Simulation summary

* dried amorphous SiO2, with strained, exposed Si and 1.4 free OH per nm², reaction O-H* + Si2Cl6 → O-Si(SiCl3)Cl2* + HCl (first ligand exchange; SiCl3 = trichlorosilyl), 1.45 nm² supercell: RPBE//r2SCAN+rVV10 (remark: r2SCAN+rVV10 missed its lab check on barriers; may bind too strongly, as part of the slab is held; one patch of a glass that a learned potential made) transition-state energy above the adsorbed reactants 0.96 eV
* otherwise Cl-covered Ge(001)-2×1, reaction SiH3CH3(g) → SiH3* + CH3* (dissociative adsorption) at the two atoms of one dimer (bare Ge and bare Ge), 2.56 nm² cell: r2SCAN+rVV10 (remark: this method missed its lab check on barriers; a higher saddle may lie on the way) transition-state energy relative to the adsorbed state 1.67 eV, ΔE$_{TS}$ with reactants at infinite separation as reference 0.72 eV, reverse barrier 2.52 eV
* Si(100)-(2×1), with one OH and one H on each dimer, and every OH on the same side of the row, reaction O-H* + Zr(NMe2)4 → O-Zr(NMe2)3* + HNMe2 (first ligand exchange), 1.18 nm² cell: r2SCAN+rVV10 (remark: this method missed its lab check on barriers; no saddle was found; the barrier from the intact adsorbed state is unknown) forward energy barrier from the beginning of the minimum-energy path 0.00 eV
* β-Si$_{3}$N$_{4}$(0001) with NH$_{2}$ and NH coverages of 6.0 and 6.0 nm⁻², etch step (*N)2(*NH)SiBr + HF(g) + H2O(g) → (*N)2(*NH)SiF + HBr(g) + H2O(g) (HF replacing Br, with H2O as the proton's relay), 1.50 nm² surface cell: r2SCAN+rVV10 (remark: this method missed its lab check on barriers; a higher saddle may lie on the way; a proton is already shared or passed in the adsorbed state; the saddle covers only part of the step) intrinsic activation barrier (referenced to the adsorbed reactants) 1.75 eV